Calculated properties

[r2SCAN with half a core hole] a-In–Ga–Zn–O with cation ratio In:Ga:Zn = 1:1:2, O atom (neighbours Ga at 1.86 Å (which has 4 O), Zn at 2.07 Å (4 O), Zn at 2.19 Å (4 O), In at 2.20 Å (5 O); 2.89 Å from the defect) at an O vacancy (charge 0; the missing O was bonded to 1 In, 1 Ga and 2 Zn; nearest metals Zn at 1.8 Å, In at 1.9 Å, Zn at 1.9 Å, Ga at 2.5 Å and Zn at 3.4 Å) (remark: such values missed their lab check; a learned potential made the glass): O K-edge XANES onset shift (same atom, with defect minus without) = 0.03 eV, E_centroid(with defect) − E_centroid(without defect) for the same atom's O K-edge absorption = -0.28 eV